crystal & symmetry & system & method & remark & result \\
\hline
amorphous MoO3 with 4.1 OH per nm² (a model of molybdenum's native oxide) & - & reaction O-H* + MoCp2H2 → O-MoH(C5H5)2* + H2 (MoCp2H2 = bis(cyclopentadienyl)dihydridomolybdenum), 1.46 nm² cell & HSE06-D3(BJ)//r²SCAN+rVV10 & not checked against measurements; one patch of a glass that a learned potential made & reaction energy (from the separated reactants to the separated products) -1.50 eV \\
gas-phase dissociative electron attachment e⁻ + YCl3(OMe2) → YCl2(OMe2) + Cl⁻ & - & - & ωB97M-V//ωB97X-D3(BJ) & not checked against measurements & thermochemical threshold energy at 0 K 2.10 eV \\
nickel monoaluminide & Pm$\bar{3}$m & Pt atom occupying a Ni lattice site (PtNi) & r²SCAN & - & relaxation volume (216-site supercell) 6.2 Å³; distance from the defect atom to the nearest Al atom 2.55 Å; Bader charge of the Pt defect atom -3.08 e \\
gaseous RuCpH & - & name: (cyclopentadienyl)hydridoruthenium & ωB97M-V without VV10//ωB97X-D3(BJ) & - & dipole moment 2.23 D \\
bare Ru(0001) & - & Si atom (bonded to O and 3 C) of intact adsorbed SiMe3(OH), coverage 0.99 per nm² & RPBE ΔSCF on r²SCAN+rVV10 geometries & not checked against measurements; the hole is probably overscreened in this small cell & core-level Si 2p3/2 binding-energy shift (relative to Si bonded to O and 3 C in gaseous SiMe3(OH), after adding the adsorbate-free surface's work function) -0.32 eV \\
wurtzite GaN & P63mc & interstitial W, charge +3, spin 1/2, about Cs symmetry, nucleus: Ga with 4 N at 1.88 to 2.10 Å and 1 Ga at 2.49 Å, 3.75 Å from the atom with the most spin, mean of 2 alike & r²SCAN on HSE06 geometries & - & quadrupole coupling eQVzz/h of ⁶⁹Ga -45.8 MHz; net spin on the atom (in its Voronoi cell) 0.004 electrons \\
BPSG (Si$_{28}$B$_6$P$_4$O$_{75}$ model, Si:B:P = 14:3:2) & - & one NH3 molecule, at rest in the deepest energy well of a single cell, centered 2.04 Å from the closest atom of the undisturbed matrix, with a closest contact of 1.61 Å between N and B & r²SCAN+rVV10 & the glass is a bond-switching model & Bader charge of the molecule 0.05 e; longest bond length in the molecule 1.035 Å; largest displacement of an atom of the glass 0.38 Å; strain energy of the glass 1.56 eV \\
atomic O adsorbed on 4H-SiC(0001), with one H on each top Si atom & - & coverage of 1.02 nm⁻² & rev-vdW-DF2//r²SCAN+rVV10 & not checked against measurements; at best metastable, as a reacted form is lower in r2SCAN+rVV10; a bond of the surface opens & adsorption energy (negative if bound) -3.53 eV; adsorption energy (against half a free O2 molecule) -0.45 eV \\
the gas-phase dissociation InMe2I⁺ → InMeI + CH3⁺ & - & - & ωB97M-V//ωB97X-D3(BJ) & not checked against measurements & dissociation energy at 0 K 3.95 eV \\
substitutional defect Pd_S in an unsupported 2H-MoS$_2$ sheet one monolayer thick & - & - & rev-vdW-DF2 & a lower bound, as the guest's own compounds aren't counted; not checked against measurements & formation energy when neutral (Mo-rich, with Pd from fcc Pd) 1.34 eV; formation energy when neutral (S-rich, with Pd from fcc Pd) 2.68 eV \\
amorphous Al$_2$O$_3$ film on amorphous SiO$_2$ & - & O atom (bonded to 1 Si at 1.71 Å and 2 Al at 1.84 to 2.07 Å; 4.3 Å from the defect's centre; 0.9 Å into the amorphous Al2O3 from the interface) at an O vacancy (charge +2; 0.5 Å into the amorphous SiO2 from the interface) in a stack & HSE06 & one small model of the interface & intrinsic-atomic-orbital (IAO) charge of O (ground state) -0.86 e \\
clean Ru(0001) vs. SiOCH modelled as methylated a-SiO$_2$ with 2.8 Si-CH$_3$/nm² and 1.4 OH/nm² & - & initial uptake of RuO4 after the inhibitor trimethylamine (100 Pa; a full layer wherever it stays), precursor gas at 10 Pa & transition-state theory on r²SCAN+rVV10 (no better than guessing on published processes) & this method missed its lab check on sticking probabilities; first steps on ideal surfaces, not a film's selectivity; one patch of a glass that a learned potential made; the slab may have a lower form; this approach missed its lab check on selectivity; uptake on Ru(0001) may be too high; uptake on SiOCH may be too low & log10 of the uptake rate on Ru(0001) over that on SiOCH (150 °C) 13.2; log10 of the uptake rate on Ru(0001) over that on SiOCH (250 °C) 11.5; log10 of the uptake rate on Ru(0001) over that on SiOCH (350 °C) 10.2 \\
step NH$_3$* + Cl* → NH$_2$* + HCl* on the Al-terminated (001) facet of the θ phase of CuAl$_2$ & - & - & harmonic transition-state theory on rev-vdW-DF2 & this method missed its lab check on barriers & log10 of the backward rate constant in s⁻¹ (300 °C, per site at unit coverages) 7.4 \\
Si(110), with one H on each top Si atom & - & etch step (*Si)SiH3 + H(g) → *Si• + SiH4(g) (H• breaking the last Si-Si back bond; once the site has reacted with 2 H2), 1.25 nm² cell & RPBE//r²SCAN+rVV10 & r2SCAN+rVV10 missed its lab check on barriers; no saddle was found; semilocal DFT tends to lower or remove radicals' barriers & overall barrier (largest rise from any state to a later one, desorption included) 0.00 eV \\
PhSH adsorbed on bare monoclinic WO3(001) & - & coverage 0.92 per nm², intact & ωB97M-V//r²SCAN+rVV10 & not checked against measurements & adsorption energy (negative if bound) -1.08 eV \\
wurtzite AlN with Ca on 25% of the cation sites and Ti on 25% of the cation sites & - & stress-free, one quasi-random Al24Ca12Ti12N48 cell, single domain & LDA & the same calculation in r2SCAN+rVV10 missed its lab check & piezoelectric constant d33 23.5 pm/V; piezoelectric constant d31 -8.9 pm/V; piezoelectric constant d15 -4.1 pm/V; piezoelectric constant d33,f of a clamped film (along c) 11.46 pm/V \\
Rh & Fm-3m & in tension along [111], other stresses relaxed & PBEsol & not checked against measurements; in r2SCAN an instability sets in before the peak & engineering tensile strain at the peak stress 20 % \\
Si–O bond scission in Si(OSiH$_3$)$_2$(CH$_3$)–OSiH$_3$ (low-k SiCOH cluster model) by H$_3$PO$_4$ together with H$_3$O⁺ in water & - & adduct-free direct pathway, 1 M etchant as a preformed complex, 3 added explicit waters & LC-ωPBE-D3(BJ)/SMD//B3LYP-D4 & this method missed its lab check & Gibbs energy barrier at 25 °C (largest rise from the reactants or any minimum reached first) 64.2 kJ/mol; log10 of the Eyring rate per bond in s⁻¹ (25 °C, 1 mol/L of preassociated etchant) 1.5 \\
TiF4 adsorbed on Al-terminated γ-TiAl(110) & - & - & rev-vdW-DF2 & this method missed its lab check & adsorption energy (negative if bound) -2.50 eV; formation energy (against Ti(s), HF(g) and H2(g)) -8.21 eV \\
amorphous-phase MgSiO$_3$ & - & reaction Si-O + H2O → Si-OH + H-O of one molecule with one Si-O bond, at one 1.6 Å bond picked for a low transition state, with the attacked Si bonded to 4 O, and the leaving O to 1 Si and 3 Mg at angles of 116°, 118° and 139° to the bond, at the transition state & r²SCAN+rVV10 & a learned potential made the glass; other bonds change too; the attacked bond doesn't fully break & distance from the attacked Si to the leaving O 1.68 Å; distance from the attacked Si to the molecule's O 2.25 Å; distance from the molecule's O to the transferred H 1.96 Å; distance from the leaving O to the transferred H 0.99 Å \\
reaction Al(acac)* → Al* + acac* on Al-terminated RuAl(100) & - & acac: acetylacetonate & rev-vdW-DF2 & this method puts whole depositions too far uphill & reaction energy (each species adsorbed separately) 1.00 eV \\
gas-phase reaction ZnHEt → ZnH + Et & - & - & PBE0-D3(BJ) & the same calculation in ωB97M-V missed its lab check & bond dissociation enthalpy at 298 K 267.5 kJ/mol; reaction entropy at 298 K and 1 bar 162 J/(mol K) \\
elementary step WOCl$_3$* + * → WCl$_3$* + O* on tetragonal WSi$_2$(112) with Si termination & - & - & harmonic transition-state theory on r²SCAN+rVV10//rev-vdW-DF2 & the same calculation in rev-vdW-DF2 missed its lab check on barriers; the surface itself rearranges; the saddle has no imaginary mode on a rigid slab; further bonds break past the saddle & log10 of the forward rate constant in s⁻¹ (200 °C) 11.6; log10 of the forward rate constant in s⁻¹ (300 °C) 11.9; log10 of the forward rate constant in s⁻¹ (400 °C) 12.0; log10 of the backward rate constant in s⁻¹ (300 °C, per site at unit coverages) 0.7 \\
gaseous BCl2(NH2) & - & name: aminodichloroborane & binary-encounter-Bethe (BEB) theory on Hartree-Fock orbitals with an ωB97M-V threshold & not checked against measurements & total electron-impact ionization cross section at 100 eV 9.80 Å²; total electron-impact ionization cross section at 200 eV 7.72 Å²; total electron-impact ionization cross section at 500 eV 4.49 Å²; total electron-impact ionization cross section at 1000 eV 2.71 Å² \\
amorphous In2O3 & - & O atom (neighbours In at 2.08 Å (which has 5 O), In at 2.28 Å (6 O), In at 2.32 Å (6 O), In at 2.52 Å (6 O)), defect-free, quenched sample 2, 1 eV broadening, energy scale calibrated to ZnO's measured peak & LAK with a full core hole on r²SCAN geometries & not checked against measurements; a learned potential made the glass & peak cross-section of the O K-edge absorption (the only peak) 0.97 Mb \\
gaseous RhF(OH) & - & name: fluoro(hydroxo)rhodium & ωB97M-V//ωB97X-D3(BJ) & - & change in the cation's energy on relaxing from the neutral's geometry -0.25 eV; change in the anion's energy on relaxing from the neutral's geometry -0.16 eV \\
SnF$_4$(001) & - & ligand transfer F* + SiHCl(CH3)2 → Cl* + SiHF(CH3)2, which hands Cl to a top Sn atom (originally bonded to 6 F), lateral cell area of 1.65 nm² & transition-state theory on r²SCAN+rVV10 & this method missed its lab check on barriers; a higher saddle may lie on the way & log10 of the rate of crossing the barrier in s⁻¹ (from the gas at 1 Torr, per free site, 150 °C) -4.3; log10 of the rate of crossing the barrier in s⁻¹ (from the gas at 1 Torr, per free site, 250 °C) -3.5; log10 of the rate of crossing the barrier in s⁻¹ (from the gas at 1 Torr, per free site, 350 °C) -3.0; log10 of the rate constant of crossing the barrier in s⁻¹ (from the adsorbed state, 150 °C) 4.2; log10 of the rate constant of crossing the barrier in s⁻¹ (from the adsorbed state, 250 °C) 5.9; log10 of the rate constant of crossing the barrier in s⁻¹ (from the adsorbed state, 350 °C) 7.0 \\
HCO_ads → CO_ads + H_ads on aluminum-terminated Al$_3$Ta(110) & - & - & harmonic transition-state theory on RPBE//rev-vdW-DF2 & - & log10 of the forward rate constant in s⁻¹ (200 °C) 4.0; log10 of the forward rate constant in s⁻¹ (300 °C) 5.7; log10 of the forward rate constant in s⁻¹ (400 °C) 6.8; log10 of the backward rate constant in s⁻¹ (300 °C, per site at unit coverages) 4.7 \\
layered hexagonal (held flat) Zn0.67Mg0.33O with Be on 16.7% of the cation sites & - & stress-free, one quasi-random Zn24Mg16Be8O48 cell & PBEsol & not checked against measurements & energy relative to the wurtzite phase 104.7 meV per formula unit \\
surface step Si$_2$H$_6$* + I* → SiH$_3$SiH$_2$* + HI* on the (111) face of copper & - & - & RPBE//rev-vdW-DF2 & not checked against measurements; an adsorbate has partly split & reaction energy (each species adsorbed separately) 1.37 eV \\
wurtzite CoO(0001) with 5.7 bridging OH per nm² (a model of cobalt's native oxide) & - & reaction [C2H3O2]* + Ru(EtCp)2 → EtCp* + [C2H3O2]Ru(EtCp)* (Ru(EtCp)2 = bis(ethylcyclopentadienyl)ruthenium) at a full inhibitor layer of acetic acid (bound by AcOH + OH* → C2H3O2* + H2O; 5.7 per nm²), 1.40 nm² cell, gas at 10 Pa & transition-state theory on HSE06-D3(BJ)//r²SCAN+rVV10 & not checked against measurements; from a constrained structure, not a true saddle; the final products' energy is unknown; with estimated vibrations & log10 of the net rate per site in s⁻¹, ignoring competing reactions (150 °C) -55.1; log10 of the net rate per site in s⁻¹, ignoring competing reactions (250 °C) -44.8; log10 of the net rate per site in s⁻¹, ignoring competing reactions (350 °C) -37.8 \\
reaction Ti(C2H4)CpCl2* → TiCpCl2* + C2H4* on Al-terminated Al3Ti(110) & - & - & RPBE//rev-vdW-DF2 & this method puts whole depositions too far uphill & reaction energy (each species adsorbed separately) -0.79 eV \\